Calculated properties

ScBN2 in Pmmn was studied in MACE-MPA-0 (machine-learned potential) (remark: doubtful: it relaxed to a cell whose proportions differ from the given one's by over 8%), where its volume equals 10.4 Å³ per atom.